DFT results

We ran r2SCAN+rVV10 on cubic yttrium magnesium selenide Y6MgSe8 in Fm-3m and found that its reflectivity for light of wavelength 450 nm is 9 %, its reflectivity for light of wavelength 550 nm is 7 %, its reflectivity for light of wavelength 633 nm is 23 % and its reflectivity for light of wavelength 650 nm is 28 %.
When orthorhombic Li4Si2H in Cmmm is calculated with r²SCAN, the reflectivity for light of wavelength 450 nm is 33 %, the reflectivity for light of wavelength 550 nm is 32 %, the reflectivity for light of wavelength 633 nm is 28 % and the reflectivity for light of wavelength 650 nm is 27 %.